1. N at the coincidence interface of Ir(111) with β-Si3N4(0001), most stable site, one solute atom per 1.60 nm², matched at 25:3 surface cells, rotated by 30°, Si3N4 strained by 3.2% and 3.2%: r2SCAN (remark: an idealized interface, with no sites tried inside the Si3N4) solute-to-nearest-N distance for the N solute 1.25 Å, net atomic charge of the N solute (Bader) -0.30 e